Simulation summary

| Compound | Space group | System | Method | Remark | Result | experiment |
|---|---|---|---|---|---|---|
| Bi2Ti4O11 | C2/m | - | r²SCAN | - | formation energy -2.75 eV per atom | - |
| Nb2Pd3Se8 | Pbam | - | r2SCAN+rVV10 | - | net magnetic moment 0.00 μB per atom | - |
| low-temperature Li3AsO4 | - | - | TASK | - | computed excess of the least direct gap over the band gap in TASK 0.11 eV | - |
| Fe7Ge(110) surface | Fm-3m | - | r²SCAN | - | surface energy 2.17 J/m² | - |
| Cu2Sc2O5 | Pna2_1 | - | HSE06, on the structure from r2SCAN+U, of the electrons alone, at long wavelengths | - | refractive index 2.087; birefringence 0.087 | - |
| LiCoSbO4 | Imma | - | r2SCAN+rVV10 | - | quadrupole coupling of ¹²¹Sb 7.08 mm/s | - |
| Hg2ZnS3 | Imm2 | - | r2SCAN+rVV10 | - | density 6.69 g/cm³; energy above competing phases 38 meV/atom; cohesive energy 2.51 eV/atom | - |
| NdAuGa3 | I4mm | - | linear response in r2SCAN | - | electron-phonon coupling λ in r2SCAN 0.38 | - |
| AgZn2InS4 | I-42m | - | AMSET without the carriers' screening of phonons (r2SCAN's bands fitted to HSE06's, with spin-orbit coupling) | - | share of polar phonons in the pure crystal's scattering of electrons at 600 K 96 %; ratio of the best axis's peak power factor with electrons at 600 K by AMSET to the worst axis's at that doping 1.0; peak power factor with electrons at 600 K by AMSET along the best axis 4.0 μW/(cm K²); conductivity with 10¹⁹ electrons per cm³ at 600 K by AMSET 112 S/cm; mobility with 10¹⁹ electrons per cm³ at 600 K by AMSET 70 cm²/(V s) | - |
| Au2SbS2 | C2/m | - | r²SCAN | - | net magnetic moment 0.00 μB per atom | - |
| LaCu7O12 | Im-3 | temperature: 300 | Boltzmann equation in PET-OMat, on a structure that the potential relaxed and DFT didn't | without scattering by spins | lattice thermal conductivity along b at 300 K by the Boltzmann equation in a learned potential 9.41 W/(m K); lattice thermal conductivity along c at 300 K by the Boltzmann equation in a learned potential 9.41 W/(m K) | - |
| Cu2MgSiSe4 | Pmn21 | - | AMSET without the carriers' screening of phonons (r2SCAN's bands fitted to HSE06's, with spin-orbit coupling) | - | mobility of holes at 900 K by AMSET 7 cm²/(V s); peak power factor with holes at 900 K by AMSET 11.6 μW/(cm K²); Seebeck coefficient with 10¹⁹ holes per cm³ at 900 K by AMSET 481 μV/K; peak figure of merit with holes at 900 K for an assumed lattice 0.64; mobility of holes at 900 K by AMSET along the second-best axis 5 cm²/(V s); rate at which polar phonons scatter holes in the pure crystal at 900 K 191.1 per ps | - |
| Ca3Ga2Si3O12 garnet | - | - | r²SCAN | - | shear modulus 94 GPa; Young's modulus 236 GPa | - |
| γ-Zn3(PO4)2 | P2_1/c | - | r²SCAN | - | lattice thermal conductivity in its best direction at 300 K by the Boltzmann equation in r2SCAN 1.63 W/(m K) | - |
| CdBeSe2 | I-42d | - | r²SCAN | - | density 5.23 g/cm³; energy above competing phases 29 meV/atom; cohesive energy 3.30 eV/atom | - |
| Cu2Ag3 | P4/nmm | - | r²SCAN | - | density 10.00 g/cm³; energy above competing phases 39 meV/atom; cohesive energy 3.24 eV/atom; states at Fermi level 0.29 per eV per atom | - |
| ErTeI | Pmmn | - | HSE06 | 4f levels left out | computed least direct gap 2.01 eV; computed band gap with spin-orbit coupling 1.74 eV | - |
| Er2Si4CN6 | P2_1/c | - | r²SCAN | - | density 6.03 g/cm³; energy above competing phases -38 meV/atom | - |
| HfTa2P | I-4 | - | r²SCAN | - | formation energy -0.73 eV per atom | - |
| MgZr4C3 | R-3m | - | r2SCAN with the coupling to phonons | - | Sommerfeld coefficient γ in r2SCAN, with any correction for spin-orbit coupling 5.60 mJ/(mol K²) | - |
| Cu2GaAlS4 | I-4 | - | HSE06 | - | static dielectric constant 8.0 | - |
| HfTaB4 | P6/mmm | - | Ziman's formula (on r2SCAN's electron-phonon coupling, with PBEsol's spin-orbit correction) | - | rise of the phonon-limited resistivity with temperature at 300 K in r2SCAN, with any correction for spin-orbit coupling 0.472 % per K | - |
| CdIn2Se4 | I-42m | - | perturbation theory (r2SCAN) | - | electronic permittivity, as AMSET was given it 6.8 | - |
| YNiF5 | C2/c | - | r2SCAN+U | - | shear modulus 39 GPa; Young's modulus 104 GPa | - |
| CdSiN2 | Pna21 | - | HSE06 with spin-orbit coupling | - | valley splitting of the valence edge in HSE06 0.000 meV; share of Rashba's pattern in the conduction edge's spins in HSE06 0.00 %; share of Rashba's pattern in the valence edge's spins in HSE06 0.00 % | - |
| Sr2NdTaO6 | P2_1/c | - | HSE06 | - | lattice thermal conductivity along a at 300 K by the Boltzmann equation in HSE06 2.30 W/(m K); lattice thermal conductivity along b at 300 K by the Boltzmann equation in HSE06 2.19 W/(m K); lattice thermal conductivity along c at 300 K by the Boltzmann equation in HSE06 2.12 W/(m K); free path beyond which half of the heat is carried at 300 K by the Boltzmann equation in HSE06 17.0 nm; mean lattice thermal conductivity with one isotope of each element at 300 K by the Boltzmann equation in HSE06 2.27 W/(m K); share of the heat-carrying phonons' scattering that is by four-phonon collisions at 300 K by the Boltzmann equation in HSE06 14.7 % | - |
| Cd3ZnS4(331) surface | P-43m | - | r2SCAN+rVV10 | - | surface energy 0.74 J/m² | - |
| RbYTe2 | P6_3/mmc | - | r²SCAN | - | volume 37.6 Å³ per atom | - |
| MnIrBr6 | R-3 | - | r²SCAN | - | shear modulus 19 GPa; Young's modulus 48 GPa | - |
| SnSe | I4mm | - | HSE06 | - | computed band gap 0.28 eV | SnSe (Pnma): band gap 0.92 eV (single crystal, grown by chemical vapour transport) |
| TiCoPt2 | P4/mmm | - | r²SCAN | - | density 14.71 g/cm³; energy above competing phases -21 meV/atom; cohesive energy 5.95 eV/atom; states at Fermi level 0.25 per eV per atom | - |
| AcGaO3(110) surface | Pm-3m | - | r²SCAN | - | surface energy 1.41 J/m² | - |